DFT results

RPBE//r2SCAN+rVV10 predicts that the etch step (*N)Si(OH)3 + HCOOH(g) → *NH + Si(OCHO)(OH)3(g) (HCOOH breaking the last Si-N back bond; once the site has reacted with 2 H2O) on β-Si3N4(0001) passivated by 6.0 NH2 and 6.0 NH per nm² (cell area 1.50 nm²) (remark: not checked against measurements) has an initial-state adsorption energy E_ads (negative values indicate binding) of -0.39 eV, an energy of the separated products relative to the separated reactants of -0.71 eV, a ΔE_rxn (separated reactants → adsorbed products, before desorption) of -0.97 eV and a product desorption energy of 0.26 eV.

r2SCAN+rVV10 gives α-cristobalite SiO2(101) with 4.9 F per nm², after adsorbing 0.6 HF per nm² (1.63 nm² cell) (remark: a rebuilt layer, which a real surface needn't reach) a Bader charge state (average net charge) of newly added F attached to 1 Si of -0.87 e and an average F-Si distance for added F with 1 bonded Si neighbors of 1.575 Å.